DFT results

(100) Cs<sub>2</sub>N<sub>3</sub>Br surface in P4/mbm, film thickness 12.5 Å | HSE06 hybrid DFT | electron affinity: 0.88 eV